{"formula": "thallium bismuth ditelluride(11-20) slab", "sg": "R-3m", "case": "6.7 Å film", "xc": "DFT-PBE", "calculated band gap [eV]": 0.00}
{"formula": "Sn2S3Se", "sg": "Cm", "xc": "PBE+D3(BJ)", "energy of formation [eV per atom]": -0.50}
{"formula": "Al5Mo(10-10) slab", "sg": "P6322", "case": "12.7 Å film", "xc": "optB88-vdW", "work function [eV]": 3.99}
{"formula": "ordered GeS0.5Se0.5", "case": "atomically thin sheet", "xc": "DFT-PBEsol", "lattice constant a [Å]": 3.850, "lattice constant b [Å]": 4.032, "height between the outermost atoms [Å]": 2.483}
{"formula": "BiSbTe3", "sg": "R3m", "case": "sheet, 3 layers", "xc": "PBEsol+D3(BJ)", "electron affinity [eV]": 4.29}
{"formula": "Cd8S5Se3", "sg": "P3m1", "case": "Cl substituting for S (site 3 of 5), 1 in 15", "xc": "PBE+D3", "remark": "doubtful: it includes the strain energy of another functional's geometry", "substitution energy [eV]": 0.44}
{"formula": "Ga2AlP3", "sg": "Imm2", "xc": "DFT-PBEsol", "calculated smallest direct gap [eV]": 1.859}
{"formula": "Pt2TeSe3", "sg": "P2/m", "xc": "PBE+D3(BJ)", "mean distance from Te to its 3 nearest neighbours [Å]": 2.647}